Computed values

DFT (PBEsol) predicts that Cr2Ru3Rh3Zn4 in Pmmm has an atomic volume of 13 Å^3/atom. HSE06 hybrid DFT predicts that ordered K2LiAl0.5Ga0.5P2 in I222 has an atomic volume of 23 Å^3/atom. r2SCAN meta-GGA gives SiO2 in P6322 a strong-absorption edge at α = 10 × 10⁴ cm⁻¹ of 8.504 eV, a R(589 nm) of 3.329 %, an index of refraction n for 589 nm light of 1.446, an absorption index k at 589 nm of 0.000, an index of refraction n for 193 nm light of 1.557 and an absorption index k at 193 nm of 0.000. Measurements on SiO2 (amorphous, fused quartz) find a refractive index of 1.46 (visible). r2SCAN meta-GGA gives lead(IV) oxide in I41/amd (biaxial ε∥ = +2%, (100) plane) an E_strained − E_unstrained of 7.591 meV atom⁻¹ and an average in-plane stress (tensile positive) of 3.620 GPa.